Computed values

HfTe(11-20) slab (space group P-6m2), 9.2 Å thick film / r²SCAN+SOC (remark: doubtful: it includes the strain energy of another functional's geometry) / surface energy σ 1.06 J m⁻²
Sn2La4O(100) slab (space group I4/mmm), 7.2 Å thick film / r²SCAN+D3(BJ)-ATM / surface energy σ 1.03 J m⁻²
Al4CuNi2(11-20) slab (space group R-3m), 4.1 Å thick film / optB88-vdW (remark: doubtful: it includes the strain energy of another functional's geometry) / surface energy σ 1.59 J m⁻²
Nb6CP2(110) slab (space group C2/m), 12.7 Å thick film / r²SCAN / surface energy σ 2.72 J m⁻²
Pd2ZrLaSb2(11-20) slab (space group P-3m1), 9.1 Å thick film / HSE (remark: doubtful: it includes the strain energy of another functional's geometry) / surface energy σ 1.14 J m⁻²
Ga6Mg2Ba(100) slab (space group Immm), 6.5 Å thick film / PET-OMat-S (machine-learned potential) / surface energy σ 0.60 J m⁻²
damiaoite (In2Pt), (311) surface plane, 3.8 Å thick film / HSE12 (remark: doubtful: it includes the strain energy of another functional's geometry) / surface energy σ 1.13 J m⁻²
PdF4 (space group Fdd2), (100) surface, 6.9 Å film / r²SCAN-L (remark: doubtful: it includes the strain energy of another functional's geometry) / surface energy σ 0.99 J m⁻²
GaMnInF6(11-20) slab (space group P312), 5.4 Å thick film / PET-OMat-S (machine-learned potential) / surface energy σ 0.23 J m⁻²
NiPt2Si4(11-20) slab (space group R-3m), 5.7 Å thick film / GGA-PBEsol / surface energy σ 1.50 J m⁻²
Ga2In3As2Sb3(100) slab (space group I-4m2), 6.6 Å thick film / SOGGA (remark: doubtful: it includes the strain energy of another functional's geometry) / surface energy σ 0.55 J m⁻²
AlCuPt2(100) slab (space group I4/mmm), 6.0 Å thick film / GGA-PBEsol / surface energy σ 2.13 J m⁻²
In2AgPSe2(100) slab (space group I-4m2), 4.2 Å thick film / GGA-PBEsol / surface energy σ 0.41 J m⁻²
Ag6Pd2Pt(100) slab (space group C2/m), 8.4 Å thick film / r²SCAN / surface energy σ 1.31 J m⁻²
PdSr2(100) slab (space group I4/mcm), 11.1 Å thick film / PET-MAD-S 1.6 (machine-learned potential) / surface energy σ 0.37 J m⁻²
HfGe(100) slab (space group Cmcm), 9.3 Å thick film / r²SCAN+D3(BJ)+SOC (remark: doubtful: it includes the strain energy of another functional's geometry) / surface energy σ 2.41 J m⁻²